- Cl2Fe3O4Sr2 (I4/mmm, no. 139): r2SCAN+U formation energy -2.09 eV atom⁻¹